Computed values

Sn2PdBaGe (I4mm) by r2SCAN → quadrupole coupling size (Ge) 29.1 MHz, highest NQR line (Ge) 4.84 MHz
Na4MnTeO6 (C2) by r2SCAN+U shifted to the HSE06 gap → refractive index at long wavelengths 1.75, electronic permittivity 3.07, refractive index at 589 nm 1.78, birefringence at long wavelengths 0.037, birefringence at 589 nm 0.043, onset of direct absorption at 1 per μm 4.02 eV
Pd15Hf4Mg (P4/mmm) by r2SCAN → colour CIELAB (L*) 82, colour CIELAB (a*) -2, colour CIELAB (b*) -3, colour CIELAB (C*) 4
GaAuLa2 (Amm2) by r2SCAN → unscreened plasma energy of free electrons 2.91 eV, least unscreened plasma energy over polarisations 2.26 eV, lowest plasmon 12.20 eV, plasmonic quality −ε1/ε2 at 633 nm 0.25, sunlight absorbed by an opaque piece 41 %, daylight through a 10 nm film 30 %
Au2RhMg3Y3 (P-62m) by r2SCAN → states at the Fermi level 0.95 per eV per atom
ZnNbTi (Fmm2) by r2SCAN → resistivity times mean free path along worst axis 37.1 ×10⁻¹⁶ Ω m²
Fe4CaSr3O12 (Amm2) by r2SCAN+U → states at the Fermi level 0.12 per eV per atom
Ba4As2O (Cmce) by r2SCAN+rVV10 → hole mass (along c) 0.42 m_e, hole mass (along a) 0.52 m_e, hole mass (along b) 1.9 m_e
YPb2LiTe4 (P2/m) by r2SCAN+rVV10 → volume 31.4 Å³ per atom
Cs2ThAs2O8 (I4_1/amd) by r2SCAN → electron mass (in the ab plane) 0.69 m_e, electron mass (along c) 0.43 m_e
AgAlS2O8 (C2/m) by r2SCAN with spin–orbit coupling → r2SCAN gap with the coupling 4.05 eV
BiAu6PtBa2 (C2/m) by r2SCAN → field gradient Vzz (Ba) 3.67 ×10²¹ V/m², field gradient's asymmetry (Ba) 0.63, quadrupole coupling size (Ba) 20.9 MHz, highest NQR line (Ba) 11.1 MHz, field gradient Vzz (Bi) 58.1 ×10²¹ V/m², field gradient's asymmetry (Bi) 0.79
Ga2RhBa (Pmmn) by r2SCAN → nearest neighbours (Rh–Ga) 2.54 Å, nearest neighbours (Ba–Ga) 3.45 Å
SrSiF6 (Fm-3m) by r2SCAN → mean electron mass 0.64 electron masses
Ag8SiSe6 (Pmn21) by r2SCAN → distance to the next valence band 0.02 eV
LaPd2In5 (Immm) by r2SCAN → resistivity times mean free path along worst axis 22.7 ×10⁻¹⁶ Ω m²